DFT results

PET-OMAD-S (machine-learned potential) predicts that spinel cadmium gallium oxide (Fd3̄m, No. 227) has an atomic volume of 11.5 Å³ per atom. SCAN+rVV10 gives Zr3STe5 (P3m1) an atomic volume of 29.6 Å³ per atom. WC predicts that Cs₂Rb₂AuI₂Br (Cmmm, No. 65) has an atomic volume of 46.0 Å³ per atom. PET-OMAD-S+D3(BJ) (machine-learned potential) gives Pb2CdI6 (P-31m) (-1.5% biaxial strain in the (0001) plane) an atomic volume of 35.7 Å³ per atom.